r2SCAN on HSE06 geometries gives a Sn-on-Hf substitution paired with an Y-on-Hf substitution in m-hafnium oxide (charge +1, spin 1, about C1 symmetry, nucleus: O with 3 Hf at 2.03 to 2.16 Å, 2.76 Å from the atom with the most spin) a quadrupole coupling eQVzz/h of ¹⁷O of -1.40 MHz and a net spin on the atom (in its Voronoi cell) of 0.076 electrons.

r2SCAN on HSE06 geometries predicts that an As-on-Ge substitution in rutile germanium dioxide (P42/mnm) (charge 0, spin 1/2, about D2h symmetry, nucleus: O with 3 Ge at 1.88 to 1.89 Å, 4.35 Å from the atom with the most spin, mean of 2 alike) (remark: this charge is never the stable one) has a quadrupole coupling eQVzz/h of ¹⁷O of 7.80 MHz and a net spin on the atom (in its Voronoi cell) of 0.012 electrons.

r2SCAN on HSE06 geometries gives a Ga-on-Si substitution paired with a Sn-on-Si substitution in alpha-quartz silica (charge 0, spin 1/2, about C1 symmetry, nucleus: O with 1 Si at 1.60 Å and 1 Ga at 1.78 Å, 2.68 Å from the atom with the most spin) a quadrupole coupling eQVzz/h of ¹⁷O of -3.78 MHz and a net spin on the atom (in its Voronoi cell) of 0.118 electrons.

r2SCAN on HSE06 geometries predicts that an Y-on-Sn substitution in rutile tin dioxide (charge +1, spin 1, about C2v symmetry, nucleus: O with 2 Sn at 2.04 Å and 1 Y at 2.18 Å, 3.01 Å from the atom with the most spin, mean of 2 alike) (remark: the sign means little, as η is near 1) has a quadrupole coupling eQVzz/h of ¹⁷O of 4.33 MHz.

r2SCAN on HSE06 geometries predicts that Mo on Ti's site in rutile TiO2 (P42/mnm) (charge 0, spin 1, about C2h symmetry, nucleus: O with 2 Ti at 1.96 to 1.97 Å and 1 Mo at 1.99 Å, 1.99 Å from the atom with the most spin, mean of 2 alike) has a quadrupole coupling eQVzz/h of ¹⁷O of 1.44 MHz and a net spin on the atom (in its Voronoi cell) of 0.025 electrons.

r2SCAN on HSE06 geometries predicts that a Hf-on-Ga substitution paired with a Zn-on-Ga substitution in β-gallium oxide (charge +1, spin 1/2, on the Ga site with 4 O at a mean 1.84 Å and the Ga site with 6 O at a mean 2.00 Å, about C1 symmetry, nucleus: O with 2 Ga at 1.90 to 2.02 Å and 1 Zn at 1.98 Å, with the most spin) has a quadrupole coupling eQVzz/h of ¹⁷O of -7.16 MHz and a net spin on the atom (in its Voronoi cell) of 0.602 electrons.

r2SCAN on HSE06 geometries predicts that an Y-on-Zr substitution in baddeleyite (zirconia) (charge +1, spin 1, about C1 symmetry, nucleus: O with 2 Zr at 2.01 to 2.14 Å and 1 Y at 2.17 Å, 2.83 Å from the atom with the most spin) (remark: a lower, rearranged state exists) has a quadrupole coupling eQVzz/h of ¹⁷O of -0.91 MHz and a net spin on the atom (in its Voronoi cell) of 0.055 electrons.

r2SCAN on HSE06 geometries predicts that a Ca-on-Y substitution paired with a Si-on-Y substitution in cubic yttrium oxide (charge -1, spin 1/2, on the Y site with 6 O at a mean 2.28 Å and the Y site with 6 O at a mean 2.28 Å, about C1 symmetry, nucleus: O with 1 Si at 1.66 Å and 3 Y at 2.52 to 2.68 Å, 2.66 Å from the atom with the most spin) (remark: this charge is never the stable one) has a quadrupole coupling eQVzz/h of ¹⁷O of -3.82 MHz and a net spin on the atom (in its Voronoi cell) of 0.048 electrons.